First-principles data

Al2 Ga1 O12 P3 (C2), electron carriers
functional: r2SCAN + spin-orbit coupling
maximum power factor divided by relaxation time at room temperature: 3.2 ×10¹⁰ W/(m K² s)
maximum power factor divided by relaxation time at 600 K: 8.1 ×10¹⁰ W/(m K² s)
maximum power factor divided by relaxation time at 900 K: 13 ×10¹⁰ W/(m K² s)

bismuth tantalum oxide BiTaO4 (Pnc2)
functional: r2SCAN
remark: signs depend on the cell's orientation
optical-phonon contribution to the Pockels tensor element r51: 9.57 pm/V
optical-phonon contribution to the Pockels tensor element r33: 6.29 pm/V
optical-phonon contribution to the Pockels tensor element r23: 4.93 pm/V
optical-phonon contribution to the Pockels tensor element r13: 4.38 pm/V
optical-phonon contribution to the Pockels tensor element r42: 3.64 pm/V

yttrium bismuth antimonide Y2BiSb (R-3m)
functional: r2SCAN
ħω_ph at 50% of cumulative ρ(77 K): 18 meV

thallium gadolinium telluride TlGdTe2 (R-3m), for T = 300 K
functional: r2SCAN+rVV10
50% thermal conductivity accumulation frequency at 100 nm grain size: 32 cm⁻¹
90% thermal conductivity accumulation frequency at 100 nm grain size: 118 cm⁻¹

cesium lithium chloride CsLi2Cl3 (Pbcn)
functional: r2SCAN+rVV10
single-axis rms displacement u_rms (Cs, 0 K): 0.053 Å
single-axis rms displacement u_rms (Li, 0 K): 0.092 Å
single-axis rms displacement u_rms (Cl, 0 K): 0.069 Å

CaCu5-type YCu5
functional: r2SCAN
energy of the highest-frequency phonon mode: 36 meV

Ba5 Bi1 O2 Sb1 (P4/mmm)
functional: r2SCAN + spin-orbit coupling
remark: The undoped crystal's own electrons and holes change the coefficient by 10 μV/K or more up to 10¹⁸ per cm³ at 600 K and up to 10¹⁹ at 900 K, and the second set's often at heavier doping and lower temperature too. Those values, of which some even have their sign reversed, hang on the gap, and on giving electrons and holes the same relaxation time. r2SCAN usually makes a gap too narrow. HSE06 gives these bands a gap of 0.52 eV
intrinsic Seebeck coefficient along the a axis at room temperature: 276 μV/K
intrinsic Seebeck coefficient along the a axis at 600 K: 144 μV/K
intrinsic Seebeck coefficient along the a axis at 900 K: 72 μV/K
Seebeck coefficient along c at zero doping and T = 300 K: -415 μV/K
Seebeck coefficient along c at zero doping and T = 600 K: -212 μV/K
Seebeck coefficient along c at zero doping and T = 900 K: -159 μV/K

Cr4 Cu1 Ge1 S8 (F-43m)
functional: r2SCAN
magnetic moment per atom: 0.80 Bohr magnetons per atom

barium tin telluride Ba2SnTe3 (C2/c), electron carriers
functional: r2SCAN + spin-orbit coupling
maximum power factor divided by relaxation time at room temperature: 20 ×10¹⁰ W/(m K² s)
maximum power factor divided by relaxation time at 600 K: 53 ×10¹⁰ W/(m K² s)
maximum power factor divided by relaxation time at 900 K: 82 ×10¹⁰ W/(m K² s)

Ba1 Cu1 F1 O4 P1 (P212121)
functional: r2SCAN
single-axis rms displacement u_rms (Ba, 298 K): 0.095 Å
single-axis rms displacement u_rms (Cu, 298 K): 0.084 Å
single-axis rms displacement u_rms (P, 298 K): 0.074 Å
single-axis rms displacement u_rms (O, 298 K): 0.102 Å
single-axis rms displacement u_rms (F, 298 K): 0.110 Å

smithsonite (ZnCO3), for T = 300 K
functional: r2SCAN
median heat-carrier MFP: 14 nm
median heat-carrier speed: 3.2 km s⁻¹
median heat-carrier lifetime: 3.8 ps

orthorhombic Sb2Se3 (Pnma)
functional: r2SCAN+rVV10 and r2SCAN
frequency of the strongest IR mode: 82 cm⁻¹
intensity of the strongest IR band: 945 km/mol
sum of infrared (IR) band intensities: 2586 km/mol
wavenumber of the highest-lying longitudinal polar phonon: 231 cm⁻¹

calcium copper rhodium oxide Ca2CuRh3O8 (Cm)
functional: PBEsol+U
single-crystal elastic constant C44: 20.5 GPa
single-crystal elastic constant C55: 13.9 GPa
single-crystal elastic constant C66: 51.5 GPa
single-crystal elastic constant C15: -21.7 GPa
single-crystal elastic constant C25: -5.8 GPa
single-crystal elastic constant C35: -13.3 GPa

copper mercury indium telluride CuHgInTe3 (Cm), p-type conduction
functional: r2SCAN + spin-orbit coupling
remark: The undoped crystal's own electrons and holes change the coefficient by 10 μV/K or more up to 10¹⁹ per cm³ at 300 K, up to 10¹⁹ at 600 K and up to 10²⁰ at 900 K, and the second set's often at heavier doping and lower temperature too. Those values, of which some even have their sign reversed, hang on the gap, and on giving electrons and holes the same relaxation time. r2SCAN usually makes a gap too narrow. HSE06 gives these bands a gap of 0.34 eV
thermopower S with 1e+18 carriers/cm³ at 600 K: -49 μV/K
thermopower S with 1e+19 carriers/cm³ at 600 K: 103 μV/K
thermopower S with 1e+20 carriers/cm³ at 600 K: 163 μV/K
thermopower S with 1e+21 carriers/cm³ at 600 K: 62 μV/K

Fe2 Mn1 O24 P6 Sb2 (R-3), for T = 300 K
functional: r2SCAN+U
cubic force at classical thermal amplitudes (% of harmonic): 13
four-phonon scattering as a percentage of all scattering of heat-carrying phonons: 28
wave-like tunneling share of κ_L in percent: 49

calcium copper fluoride CaCuF4 (I4/mcm)
functional: r2SCAN
rms displacement of Ca along c at 298 K: 0.085 Å
rms thermal displacement of Ca atoms normal to the c axis at 298 K: 0.082 Å
rms displacement of Cu along c at 298 K: 0.078 Å
rms thermal displacement of Cu atoms normal to the c axis at 298 K: 0.093 Å
rms displacement of F along c at 298 K: 0.111 Å
rms thermal displacement of F atoms normal to the c axis at 298 K: 0.107 Å

ilmenite-type NaBiO3
functional: r2SCAN
single-axis rms displacement u_rms (Na, 298 K): 0.117 Å
single-axis rms displacement u_rms (Bi, 298 K): 0.081 Å
single-axis rms displacement u_rms (O, 298 K): 0.100 Å

Al2SeS2 (I41md), electrons
functional: r2SCAN + spin-orbit coupling
thermopower S with 1e+18 carriers/cm³ at 600 K: -465 μV/K
thermopower S with 1e+19 carriers/cm³ at 600 K: -271 μV/K
thermopower S with 1e+20 carriers/cm³ at 600 K: -107 μV/K

gamma-TiH (P42/mmc)
functional: r2SCAN
single-axis rms displacement u_rms (Ti, 298 K): 0.081 Å
single-axis rms displacement u_rms (H, 298 K): 0.129 Å

thallium lead zirconium selenide Tl2PbZrSe4 (C2/c)
functional: r2SCAN + spin-orbit coupling
remark: The undoped crystal's own electrons and holes change the coefficient by 10 μV/K or more up to 10¹⁸ per cm³ at 900 K, and the second set's often at heavier doping and lower temperature too. Those values hang on the gap, and on giving electrons and holes the same relaxation time. r2SCAN usually makes a gap too narrow. HSE06 gives these bands a gap of 0.82 eV
undoped σ/τ along the least conducting axis at room temperature: 3e-06 ×10¹⁸ per Ω m s
undoped σ/τ along the least conducting axis at 600 K: 0.0040 ×10¹⁸ per Ω m s
undoped σ/τ along the least conducting axis at 900 K: 0.059 ×10¹⁸ per Ω m s

wolframite-type ZnMoO4, for T = 300 K
functional: r2SCAN
median heat-carrier MFP: 6.5 nm
median heat-carrier speed: 2.8 km s⁻¹
median heat-carrier lifetime: 2.3 ps

barium gold phosphide Ba2AuP (Fm-3m)
functional: HSE06
optical dielectric constant: 14.2
refr. index: 3.76
double refraction: 0.000
sub-bandgap reflectance: 0.337
electronic polarizability volume: 23.3 Å³ per formula unit

DyAsS (Pnma), holes
functional: r2SCAN + spin-orbit coupling
remark: The undoped crystal's own electrons and holes change the coefficient by 10 μV/K or more up to 10¹⁹ per cm³ at 300 K, up to 10¹⁹ at 600 K and up to 10²⁰ at 900 K, and the second set's often at heavier doping and lower temperature too. Those values, of which some even have their sign reversed, hang on the gap, and on giving electrons and holes the same relaxation time. r2SCAN usually makes a gap too narrow. In the DFT code and without spin-orbit coupling, HSE06 gives these bands a gap of 0.03 eV
thermopower S with 1e+18 carriers/cm³ at 600 K: -69 μV/K
thermopower S with 1e+19 carriers/cm³ at 600 K: -15 μV/K
thermopower S with 1e+20 carriers/cm³ at 600 K: 66 μV/K

F2 Mn2 O1 Se2 Sr2 (I4/mmm), for T = 300 K
functional: r2SCAN
phonon frequency at which cumulative κ_lat reaches 50% of the total: 68 cm⁻¹
phonon frequency at which cumulative κ_lat reaches 90% of the total: 239 cm⁻¹